Relaxed structures from a DFT study of these cases:
- Nb in place of one Pd atom in the top plane of the Pd(100) surface
- Nb in place of one Pd atom 1.9 Å below the Pd(100) surface
- Nb in place of one Pd atom 3.9 Å below the Pd(100) surface

They can include metastable forms, forms that only their symmetry keeps from distorting, and reference structures, such as a clean host or a free molecule. Many lattices were held, and may come from another functional. Learned potentials proposed many of the starting structures, and made any amorphous part.

A slab (1 Nb and 47 Pd atoms), relaxed in rev-vdW-DF2 with the first 16 atoms held:
48
Lattice="7.8173 0 0 0 7.8173 0 0 0 23.3" pbc="T T F"
Pd 0 0 5.5
Pd 3.909 0 5.5
Pd 1.954 1.954 5.5
Pd 5.863 1.954 5.5
Pd 0 3.909 5.5
Pd 3.909 3.909 5.5
Pd 1.954 5.863 5.5
Pd 5.863 5.863 5.5
Pd 1.954 0 7.454
Pd 5.863 0 7.454
Pd 0 1.954 7.454
Pd 3.909 1.954 7.454
Pd 1.954 3.909 7.454
Pd 5.863 3.909 7.454
Pd 0 5.863 7.454
Pd 3.909 5.863 7.454
Pd 3.909 0 9.398
Pd 7.816 0 9.398
Pd 1.954 1.955 9.398
Pd 5.863 1.96 9.408
Pd 3.914 3.909 9.408
Pd 7.812 3.909 9.408
Pd 1.954 5.862 9.398
Pd 5.863 5.858 9.408
Pd 1.954 0 11.338
Pd 5.863 0 11.359
Pd 3.914 1.96 11.362
Pd 7.812 1.96 11.362
Pd 1.954 3.909 11.359
Pd 5.863 3.909 11.404
Pd 3.914 5.858 11.362
Pd 7.812 5.858 11.362
Pd 0.006 0 13.321
Pd 3.902 0 13.32
Pd 1.954 1.948 13.322
Pd 1.954 5.87 13.322
Pd 5.863 1.946 13.361
Pd 0.008 3.909 13.361
Pd 3.9 3.909 13.361
Pd 5.863 5.872 13.362
Nb 1.954 0 15.063
Pd 5.862 0.001 15.307
Pd 0.097 1.857 15.325
Pd 3.81 1.857 15.325
Pd 1.954 3.909 15.307
Pd 5.863 3.909 15.258
Pd 0.097 5.961 15.324
Pd 3.811 5.961 15.325

A slab (1 Nb and 47 Pd atoms), relaxed in rev-vdW-DF2 with the first 16 atoms held:
48
Lattice="7.8173 0 0 0 7.8173 0 0 0 23.3" pbc="T T F"
Pd 0 0 5.5
Pd 3.909 0 5.5
Pd 1.954 1.954 5.5
Pd 5.863 1.954 5.5
Pd 0 3.909 5.5
Pd 3.909 3.909 5.5
Pd 1.954 5.863 5.5
Pd 5.863 5.863 5.5
Pd 1.954 0 7.454
Pd 5.863 0 7.454
Pd 0 1.954 7.454
Pd 3.909 1.954 7.454
Pd 1.954 3.909 7.454
Pd 5.863 3.909 7.454
Pd 0 5.863 7.454
Pd 3.909 5.863 7.454
Pd 0 0.001 9.394
Pd 3.908 0.001 9.404
Pd 1.949 1.95 9.41
Pd 5.868 1.95 9.41
Pd 0 3.909 9.404
Pd 3.908 3.909 9.421
Pd 1.949 5.869 9.41
Pd 5.868 5.869 9.41
Pd 1.925 0.002 11.39
Pd 5.891 0.002 11.39
Pd -0.001 1.928 11.39
Pd 3.908 1.941 11.366
Pd 1.94 3.91 11.365
Pd 5.877 3.91 11.366
Pd 0 5.893 11.39
Pd 3.908 5.879 11.365
Pd 3.908 0.002 13.33
Pd 1.929 1.932 13.323
Pd 5.887 1.932 13.324
Pd -0.001 3.911 13.331
Pd 3.908 3.91 13.278
Pd 1.93 5.889 13.322
Pd 5.887 5.889 13.323
Nb 0 0.002 13.387
Pd 3.908 1.974 15.232
Pd 1.972 3.91 15.232
Pd 5.843 3.911 15.232
Pd 3.908 5.846 15.232
Pd 1.936 0.002 15.261
Pd 5.881 0.001 15.261
Pd -0.001 1.937 15.262
Pd 0 5.884 15.261

A slab (1 Nb and 47 Pd atoms), relaxed in rev-vdW-DF2 with the first 16 atoms held:
48
Lattice="7.8173 0 0 0 7.8173 0 0 0 23.3" pbc="T T F"
Pd 0 0 5.5
Pd 3.909 0 5.5
Pd 1.954 1.954 5.5
Pd 5.863 1.954 5.5
Pd 0 3.909 5.5
Pd 3.909 3.909 5.5
Pd 1.954 5.863 5.5
Pd 5.863 5.863 5.5
Pd 1.954 0 7.454
Pd 5.863 0 7.454
Pd 0 1.954 7.454
Pd 3.909 1.954 7.454
Pd 1.954 3.909 7.454
Pd 5.863 3.909 7.454
Pd 0 5.863 7.454
Pd 3.909 5.863 7.454
Pd 0.02 0.001 9.422
Pd 3.888 0.001 9.422
Pd 1.954 1.934 9.421
Pd 5.863 1.952 9.412
Pd 0.002 3.909 9.413
Pd 3.907 3.909 9.413
Pd 1.954 5.885 9.421
Pd 5.863 5.866 9.412
Nb 1.955 0.001 11.376
Pd 5.863 0.001 11.361
Pd 0.027 1.928 11.364
Pd 3.882 1.929 11.364
Pd 1.954 3.909 11.361
Pd 5.863 3.91 11.369
Pd 0.027 5.891 11.364
Pd 3.881 5.891 11.364
Pd 0.022 0.001 13.306
Pd 3.887 0.001 13.306
Pd 1.954 1.933 13.305
Pd 5.863 1.941 13.307
Pd 0.013 3.909 13.308
Pd 3.895 3.909 13.308
Pd 1.954 5.885 13.305
Pd 5.863 5.878 13.307
Pd 3.911 1.957 15.248
Pd 7.814 1.957 15.248
Pd 5.863 3.91 15.219
Pd 3.91 5.861 15.248
Pd 7.815 5.861 15.248
Pd 1.954 0.001 15.274
Pd 5.863 -0.001 15.273
Pd 1.954 3.909 15.273
